With r2SCAN meta-GGA, we obtain for the Ni_Cu defect (8-fold site) in Ag5Cu4 (space group No. 139) (doped with 25% nickel) a density of states within about 0.4 eV of the Fermi level of 0.395 states/eV per atom. Calculations on a neutral Al vacancy in Y6Al2N (space group Fm-3m) (36-atom cell) with HSE06 hybrid DFT yield a density of states within about 0.4 eV of the Fermi level of 0.700 states/eV per atom. With BEEF-vdW, we obtain for Pd7Cu2 (space group No. 162) a density of states within about 0.4 eV of the Fermi level of 1.283 states/eV per atom. Calculations on Ta4FeP (space group No. 124) with r2SCAN+rVV10 yield a density of states within about 0.4 eV of the Fermi level of 0.746 states/eV per atom. Calculations on the As_Ge defect (next to 4 Ir and 2 Pt) in Ir3PtGe4 (space group No. 6) (1 of 16 replaced) with DFT (PBEsol) yield a density of states within about 0.4 eV of the Fermi level of 0.331 states/eV per atom. Calculations on MnPt8 (space group No. 139) with DFT (PBEsol) yield a density of states within about 0.4 eV of the Fermi level of 1.158 states/eV per atom, a spin polarisation near the Fermi level of 23.68 % and a largest spin moment on one atom of 3.617 μB. Calculations on Zr2PdNi3In2 (space group P-4m2) with r2SCAN meta-GGA yield a density of states within about 0.4 eV of the Fermi level of 0.674 states/eV per atom. Calculations on Zr substituting for Pd in delafossite PdCoO2 (space group R-3m) (1 in 7) with HSE06 hybrid DFT yield a density of states within about 0.4 eV of the Fermi level of 0.135 states/eV per atom. Calculations on Ba2Bi5As (space group Cm) with GAM yield a density of states within about 0.4 eV of the Fermi level of 0.333 states/eV per atom. Calculations on the Cu_Si defect in hexagonal YSi2 (1 of 16 replaced) with TM yield a density of states within about 0.4 eV of the Fermi level of 0.466 states/eV per atom. With HSE06+D3(BJ), we obtain for the Sn_S defect in 1T-VS2 (1 of 18 replaced) a density of states within about 0.4 eV of the Fermi level of 0.094 states/eV per atom, a spin polarisation near the Fermi level of 94.94 %, a net spin moment of the cell of 13 μB and a largest spin moment on one atom of 1.583 μB. Calculations on Ni substituting for Au in LaPdAuIn (space group R3m) (1 in 8) with DFT (PBEsol) yield a density of states within about 0.4 eV of the Fermi level of 0.553 states/eV per atom. With vdW-DF2, we obtain for the Pb_Sn defect in SnSbAs2 (space group No. 160) (1 of 7 replaced) (remark: doubtful: it relaxed to a cell whose proportions differ from the given one's by over 8%) a density of states within about 0.4 eV of the Fermi level of 0.562 states/eV per atom. Calculations on the C_Ti^{×} defect in TiNbCAs (space group No. 164) (supercell size: 32 atoms) with r2SCAN meta-GGA yield a density of states within about 0.4 eV of the Fermi level of 0.369 states/eV per atom. Calculations on PtPdV6Si4 (space group No. 6) with HISS yield a density of states within about 0.4 eV of the Fermi level of 0.365 states/eV per atom. Calculations on Hf10PtSb5 (space group No. 5) with r2SCAN meta-GGA yield a density of states within about 0.4 eV of the Fermi level of 0.584 states/eV per atom. Calculations on Cu3AsS4 (space group I-42m) with r2SCAN+D3(BJ)-ATM (remark: doubtful: the average over energy may be far from the value at the Fermi level itself, and can even change the other way) yield a density of states within about 0.4 eV of the Fermi level of 0.180 states/eV per atom. With r2SCAN meta-GGA, we obtain for InAlSeS (space group No. 8) a density of states within about 0.4 eV of the Fermi level of 0.077 states/eV per atom. As measured, U3Bi4 (I-43d) has an ordered moment of 1.96 μB (Th3P4 type, for U, U1-4 sites, net moment along [001]). Calculations on U3Bi4 (space group No. 220) with r2SCAN meta-GGA yield a density of states within about 0.4 eV of the Fermi level of 1.069 states/eV per atom, a spin polarisation near the Fermi level of 47.89 % and a largest spin moment on one atom of 2.471 μB. Calculations on the V_Zr^{×} defect (next to 3 Se and 3 Te) in HfZr2Se3Te3 (space group No. 156) (supercell size: 36 atoms) with rVV10 yield a density of states within about 0.4 eV of the Fermi level of 0.311 states/eV per atom. With DFT (PBEsol), we obtain for NiGa3 (space group No. 136) a density of states within about 0.4 eV of the Fermi level of 0.425 states/eV per atom. Calculations on the Sn_Ra^{×} defect in Ra2Sn (space group No. 225) (supercell size: 24 atoms) with DFT (PBEsol) yield a density of states within about 0.4 eV of the Fermi level of 0.631 states/eV per atom. With HSE06 hybrid DFT, we obtain for Bi substituting for Se in AgInSe2 (space group R-3m) (1 in 26) (remark: doubtful: the run may have ended in a false, metastable or unconverged electronic or spin state) a density of states within about 0.4 eV of the Fermi level of 0.210 states/eV per atom. With DFT (PBEsol), we obtain for the Ag_Al^{×} defect (next to 5 Ag, 6 Al and 1 Cu) in Ag3Cu2Al5 (space group No. 8) (supercell size: 30 atoms) a density of states within about 0.4 eV of the Fermi level of 0.245 states/eV per atom. Experiment gives MnCo2Ge (Fm-3m) an ordered moment of 3.6 μB (L21, for Mn). With HSE06 hybrid DFT, we obtain for MnCo2Ge (space group No. 225) a density of states within about 0.4 eV of the Fermi level of 0.479 states/eV per atom, a spin polarisation near the Fermi level of -30.70 % and a largest spin moment on one atom of 3.659 μB. Calculations on Mg substituting for Ti (6-fold site) in Ti3AlC2 (space group P63/mmc) (1 in 24) with r2SCAN+SOC yield a density of states within about 0.4 eV of the Fermi level of 0.291 states/eV per atom. With DFT-LDA, we obtain for ScRhGa5 (space group No. 123) a density of states within about 0.4 eV of the Fermi level of 0.313 states/eV per atom. With r2SCAN meta-GGA, we obtain for In substituting for Ga in rock-salt GaTe (space group Fm-3m) (1 in 27) (remark: doubtful) a density of states within about 0.4 eV of the Fermi level of 0.456 states/eV per atom. With DFT (PBEsol), we obtain for the Ti_i^{×} defect in Ti5Ge2Sb (space group No. 140) (supercell size: 32 atoms) (remark: doubtful: it relaxed to a cell whose proportions differ from the given one's by over 8%) a density of states within about 0.4 eV of the Fermi level of 0.902 states/eV per atom. Calculations on the Si_C defect (site 3 of 3) in Zr8C4O (space group No. 115) (1 of 8 replaced) with r2SCAN+SOC yield a density of states within about 0.4 eV of the Fermi level of 0.505 states/eV per atom. With DFT (PBEsol), we obtain for the V_Ag^{×} defect in AgGaAl5 (space group No. 123) (supercell size: 28 atoms) a density of states within about 0.4 eV of the Fermi level of 0.419 states/eV per atom. Calculations on the V_Nb^{×} defect (site 2 of 2) in HfTaNbN3 (space group No. 156) (supercell size: 48 atoms) with HSEsol yield a density of states within about 0.4 eV of the Fermi level of 0.243 states/eV per atom.